Computed values

formula	space group	system	functional	result
rock-salt AgBr	Fm-3m, No. 225	Br-site Te (Te_Br), 1 in 16	GGA-PBEsol	substitution energy 1.17 eV
Cd5S3Se2	Cm	(010) surface, 6.4 Å film	vdW-DF-cx	electron affinity 3.95 eV